Computed values

Compound & Case & Method & Remark & Result \\
\hline
ZrCp(NMe2)3 adsorbed on Ru(0001), with a full layer of H in fcc hollows & coverage 0.99 × 10¹⁴ cm⁻², molecular state & vdW-DF2 & not checked against measurements; at best metastable, as a reacted form is lower in r2SCAN+rVV10 & adsorption energy (negative if bound) -0.79 eV \\
Al(N(CH3)2)2I* on Al-terminated Al3Ta(110) & - & r2SCAN+rVV10//rev-vdW-DF2 & the same calculation in rev-vdW-DF2 missed its lab check & adsorption energy (negative if bound) -3.41 eV; formation energy (against Al(s), CH4(g), NH3(g), HI(g) and H2(g)) -0.66 eV \\
trimethyl(pyrrolidino)silane adsorbed on bare Co(0001) & coverage 0.68 × 10¹⁴ cm⁻², molecular state & rev-vdW-DF2 & the same calculation in r2SCAN+rVV10 missed its lab check; at best metastable, as a reacted form is lower in r2SCAN+rVV10 & adsorption energy (negative if bound) -0.96 eV \\
Ta(NMe2)5 adsorbed on hydroxylated α-Al2O3(0001), with 15.3 bridging OH per nm² & coverage 0.73 × 10¹⁴ cm⁻², molecular state & HSE06-D3//r2SCAN+rVV10 & not checked against measurements & adsorption energy (negative if bound) -1.04 eV \\
NH2 adsorbed at the bare (101) facet of anatase-phase TiO2 & coverage 0.86 × 10¹⁴ cm⁻², molecular state & r2SCAN+rVV10 & not checked against measurements & adsorption energy (negative if bound) -1.12 eV \\
CHF3 on H-terminated Si0.5Ge0.5(100)-(2×1), with one H per dimer atom & coverage 0.82 × 10¹⁴ cm⁻², molecular state & rev-vdW-DF2//r2SCAN+rVV10 & not checked against measurements; one random arrangement of the alloy & adsorption energy (negative if bound) -0.17 eV \\
Rh(acac)(cod) adsorbed on Rh(111) precovered with 10.2 Si per nm² & 1.57 nm² cell, acac: acetylacetonate, cod: 1,5-cyclooctadiene & r2SCAN+rVV10//rev-vdW-DF2 & the same calculation in rev-vdW-DF2 missed its lab check on clean surfaces; a bond is so stretched that an adsorbate may be little more than its pieces; an adsorbed state may be short-lived; the slab's lower magnetic state isn't used & adsorption energy (negative if bound) -4.28 eV \\
CO adsorbed on bare In0.5Ga0.5As(110) & coverage 0.69 per nm², intact & ωB97M-V//r2SCAN+rVV10 & the same calculation in r2SCAN+rVV10 missed its lab check; the alloy is an ordered stand-in & adsorption energy (negative if bound) -0.29 eV \\
V(NMe2)4 adsorbed on bare Cu(111) & coverage 1.14 × 10¹⁴ cm⁻², molecular state & r2SCAN+rVV10 & this method missed its lab check & adsorption energy (negative if bound) -1.12 eV \\
InMe3 adsorbed on hydroxylated monoclinic HfO2(001), with 7.6 bridging OH per nm² & coverage 0.95 × 10¹⁴ cm⁻², molecular state & r2SCAN+rVV10 & not checked against measurements & adsorption energy (negative if bound) -1.22 eV \\
H2S on α-cristobalite SiO2 (101) with 4.9 NH2 per square nanometre & coverage 0.61 × 10¹⁴ cm⁻², molecular state & RPA+rSE@PBEsol//r2SCAN+rVV10 & not checked against measurements; the surface is metastable, as it has a lower form & adsorption energy (negative if bound) -0.41 eV \\
CF3COOH/RuO2(110) adsorption system with a bare substrate & coverage 0.85 × 10¹⁴ cm⁻², molecular state & vdW-DF2 & the same calculation in r2SCAN+rVV10 missed its lab check; at best metastable, as a reacted form is lower in r2SCAN+rVV10 & adsorption energy (negative if bound) -1.07 eV \\
hydroxylated β-Ga2O3(010) (5.8 terminal + 5.8 bridging OH per nm²) with adsorbed AlCl3 & coverage 0.73 × 10¹⁴ cm⁻², molecular state & ωB97M-V//r2SCAN+rVV10 & not checked against measurements; counts from the monomer, though the vapour can be largely dimers; at best metastable, as a reacted form is lower in r2SCAN+rVV10 & adsorption energy (negative if bound) -2.60 eV \\
SiCl4 adsorbed on fluorinated bixbyite Y2O3(111) with 9.3 F per nm² & coverage 0.52 × 10¹⁴ cm⁻², molecular state & RPBE-D3//r2SCAN+rVV10 & not checked against measurements; partly dissociated, with a bond stretched by over 18%; one of several forms of this termination & adsorption energy (negative if bound) -1.06 eV \\
SiH3(NiPr2) adsorbed on silicon (100)-(2×1) with one OH and one H on every dimer, the OH groups lined up on the same side of the row & coverage 0.85 × 10¹⁴ cm⁻², molecular state & rev-vdW-DF2//r2SCAN+rVV10 & not checked against measurements & adsorption energy (negative if bound) -0.67 eV \\
CF2O adsorbed on the Ir(211) surface & - & rev-vdW-DF2 & this method missed its lab check & adsorption energy (negative if bound) -1.09 eV; formation energy (against H2O(g), CH4(g), HF(g) and H2(g)) 1.68 eV \\
TiCl4 over fluorinated c-In2O3(111) (bixbyite, 3.4 F_br per nm²) & coverage 0.56 × 10¹⁴ cm⁻², molecular state & ωB97M-V//r2SCAN+rVV10 & not checked against measurements; a bond of the surface opens & adsorption energy (negative if bound) -2.21 eV \\
SiH3CH3 adsorbed on Ru/Si-terminated CsCl-type RuSi(110) & - & rev-vdW-DF2 & this method missed its lab check & adsorption energy (negative if bound) -1.65 eV; formation energy (against CH4(g), SiH4(g) and H2(g)) -1.41 eV \\
CuCl adsorbed on Al-terminated θ-CuAl2(001) precovered with 15.7 Al per nm² & 1.46 nm² cell & rev-vdW-DF2 & this method missed its lab check on clean surfaces; the surface itself rearranges; an adsorbed state may be short-lived; it may split as it lands & adsorption energy (negative if bound) -3.52 eV \\
AlMe3 adsorbed on AlN(10-10), with one NH2 on each top Al and one H on each top N & coverage 1.08 × 10¹⁴ cm⁻², molecular state & HSE06-D3//r2SCAN+rVV10 & not checked against measurements; counts from the monomer, though the vapour can be largely dimers & adsorption energy (negative if bound) -1.53 eV \\
Hf(NMe2)4 adsorbed on bare monoclinic ZrO2(-111) & coverage 0.75 × 10¹⁴ cm⁻², molecular state & HSE06-D3//r2SCAN+rVV10 & not checked against measurements & adsorption energy (negative if bound) -3.98 eV \\
ring-closed CH2CH2CH2CH2CHCH adsorbed on the silicon-terminated (110) face of Mo5Si3 & - & r2SCAN+rVV10//rev-vdW-DF2 & the same calculation in rev-vdW-DF2 missed its lab check & adsorption energy (negative if bound) -1.60 eV; formation energy (against CH4(g) and H2(g)) 4.31 eV \\
3-hexyne adsorbed on diamond(100)-(2×1), with one H on each dimer atom & coverage 0.99 × 10¹⁴ cm⁻², molecular state & HSE06-D3//r2SCAN+rVV10 & not checked against measurements & adsorption energy (negative if bound) -0.52 eV \\
Ta(NMe2)5 adsorbed on amorphous Si3N4 with 4.3 NH2 and 4.3 NH per nm² & coverage 0.86 × 10¹⁴ cm⁻², molecular state & rev-vdW-DF2//r2SCAN+rVV10 & not checked against measurements; one small patch, and a learned potential made the glass; the surface is metastable, as it has a lower form & adsorption energy (negative if bound) -0.87 eV \\
GaMe3 adsorbed on TiN(111), with a full layer of O in the places of the next N & coverage 1.08 × 10¹⁴ cm⁻², molecular state & rev-vdW-DF2 & not checked against measurements; an idealized termination; at best metastable, as a reacted form is lower in r2SCAN+rVV10 & adsorption energy (negative if bound) -0.48 eV \\
Si2Cl6 adsorbed on Ge(100)-(2×1), with one Cl on each dimer atom & coverage 0.78 per nm², intact & RPBE-D3//r2SCAN+rVV10 & not checked against measurements & adsorption energy (negative if bound) -0.32 eV \\
atomic F adsorbed on Al-terminated RuAl(100) precovered with 9.3 Al per nm² & slab cell with a surface area of 1.07 nm² & optB88-vdW//rev-vdW-DF2 & the same calculation in rev-vdW-DF2 missed its lab check on clean surfaces & adsorption energy (negative if bound) -5.53 eV; change in adsorption energy from the clean surface (positive if weaker) 0.43 eV \\
HCN on Al/Ir-terminated IrAl(110) & - & r2SCAN+rVV10//rev-vdW-DF2 & the same calculation in rev-vdW-DF2 missed its lab check & adsorption energy (negative if bound) -1.54 eV; formation energy (against CH4(g), NH3(g) and H2(g)) 2.04 eV \\
AlMe3 adsorbed on bare amorphous InGaZnO4 & coverage 0.86 × 10¹⁴ cm⁻², molecular state & ωB97M-V//r2SCAN+rVV10 & not checked against measurements; one small patch, and a learned potential made the glass; counts from the monomer, though the vapour can be largely dimers; at best metastable, as a reacted form is lower in r2SCAN+rVV10 & adsorption energy (negative if bound) -2.43 eV \\
CH3NCH2 adsorbed on the W(110) surface & - & r2SCAN+rVV10//rev-vdW-DF2 & the same calculation in rev-vdW-DF2 missed its lab check & adsorption energy (negative if bound) -3.19 eV; formation energy (against CH4(g), NH3(g) and H2(g)) 0.30 eV \\
AlHBr2 on Al/Sc-terminated Al3Sc(111) & - & rev-vdW-DF2 & this method missed its lab check; some starts fell apart, so it may be short-lived & adsorption energy (negative if bound) -1.92 eV; formation energy (against Al(s), HBr(g) and H2(g)) -3.56 eV \\
Si(CH3)3(OC(CH3)(CHC(CH3)(O))) adsorbed on Mo(110) & - & optB88-vdW//rev-vdW-DF2 & the same calculation in rev-vdW-DF2 missed its lab check & adsorption energy (negative if bound) -3.40 eV; formation energy (against CH4(g), H2O(g), SiH4(g) and H2(g)) 2.13 eV \\